formula	symmetry	case	theory	remark	result
ordered In0.875Ga0.125P0.375As0.625	P1	Ga_As[0] defect (site 4 of 5), 32-atom simulation cell	rev-vdW-DF2	-	computed electronic gap between occupied and empty levels 0.000 eV
CdI2-type SnSe2	-	Lu_Sn defect, on 1 of 9 sublattice sites	rVV10	-	computed electronic gap between occupied and empty levels 0.000 eV
Sn4S3Se4Te	R3m	neutral S vacancy, 24-atom cell	DFT-HSE06	-	computed electronic gap between occupied and empty levels 0.164 eV
Ag2CdGeSe2Te2	C2	Zn substituting for Ag, 1 in 8	BEEF-vdW	-	computed electronic gap between occupied and empty levels 0.000 eV
ordered PbSe0.5Te0.5	P4/nmm	Pb_Se[0] defect, 32-atom simulation cell	DFT-r2SCAN	doubtful: the moment doesn't fit the electron count, so bands are partly filled on this k-mesh	computed electronic gap between occupied and empty levels 0.000 eV
YBiO3	C2/c	Sn_Bi defect, on 1 of 8 sublattice sites	DFT-HSE06	-	computed electronic gap between occupied and empty levels 1.611 eV; total spin magnetic moment of the cell 1 Bohr magnetons; maximum site-projected spin moment 0.139 Bohr magnetons
Cu3As2O8	P-1	Mo_As defect, on 1 of 4 sublattice sites	DFT-HSE06	not the ground state	computed electronic gap between occupied and empty levels 1.323 eV; total spin magnetic moment of the cell 5 Bohr magnetons; maximum site-projected spin moment 0.783 Bohr magnetons
W9Mo2Si16	P1	short dopant–dopant distance	DFT-PBEsol	-	computed electronic gap between occupied and empty levels 0.000 eV
haradaite (SrVSi2O7)	-	N_O defect (site 4 of 4), on 1 of 28 sublattice sites	HSE12s	-	computed electronic gap between occupied and empty levels 4.062 eV; total spin magnetic moment of the cell 3 Bohr magnetons; maximum site-projected spin moment 0.816 Bohr magnetons
orthorhombic SiS2	Ibam	Rh substituting for Si, 10% Rh	DD-PBE0	-	computed electronic gap between occupied and empty levels 2.121 eV; total spin magnetic moment of the cell 1 Bohr magnetons; maximum site-projected spin moment 0.521 Bohr magnetons
Ca3Cu2Zn2P4	P-3m1	Zn_P[0] defect (4-fold site), 44-atom simulation cell	DFT-HSE06	doubtful	computed electronic gap between occupied and empty levels 0.000 eV; total spin magnetic moment of the cell 0.500 Bohr magnetons; maximum site-projected spin moment 0.026 Bohr magnetons
LaAsS	Pnma	-	HISS	-	computed electronic gap between occupied and empty levels 0.071 eV